NiPdSi2 [Pmn21], Zn replacing Si (site 2 of 2), 1 in 16
functional: PBEsol
density of states within about 0.4 eV of the Fermi level: 0.283 states/eV per atom

S2Sn3Te4, free-standing 2D crystal
functional: PBE+D3
density of states within about 0.4 eV of the Fermi level: 0.389 states/eV per atom

Al6CoNi3Ru2 [Cmmm]
functional: r2SCAN+rVV10
density of states within about 0.4 eV of the Fermi level: 0.375 states/eV per atom

NbS3SeW [P3m1], Br replacing S (site 2 of 3), 1 in 12
functional: optB88-vdW
density of states within about 0.4 eV of the Fermi level: 0.319 states/eV per atom

Fe3Al [Fm-3m], Sn substituting for Al, 1 in 8
functional: PBE
density of states within about 0.4 eV of the Fermi level: 0.956 states/eV per atom
spin polarisation near the Fermi level: -24.97 %
net spin moment of the cell: 45.25 μB
largest spin moment on one atom: 2.340 μB

theta-Al2Cu [I4/mcm]
functional: rSCAN
density of states within about 0.4 eV of the Fermi level: 0.326 states/eV per atom

AuPd [R-3m], Pt replacing Au, under +1% of biaxial strain in the (0001) plane ({111} on the underlying cubic axes), 25% Pt
functional: r2SCAN
remark: doubtful
density of states within about 0.4 eV of the Fermi level: 0.876 states/eV per atom

Zr2CS MAX phase [P63/mmc], Cl substituting for S, 25% Cl
functional: vdW-DF-cx
density of states within about 0.4 eV of the Fermi level: 0.300 states/eV per atom

PtSeTe [P3m1], neutral Pt-on-Se antisite defect, 27-atom cell
functional: PBEsol
density of states within about 0.4 eV of the Fermi level: 0.305 states/eV per atom

S3TaTeZr [Pm]
functional: r2SCAN+rVV10
density of states within about 0.4 eV of the Fermi level: 0.374 states/eV per atom

C5Hf4Ta [I4/m]
functional: MS2
density of states within about 0.4 eV of the Fermi level: 0.177 states/eV per atom

Pt2Se6Sn [P-3m1]
functional: LAK
density of states within about 0.4 eV of the Fermi level: 0.088 states/eV per atom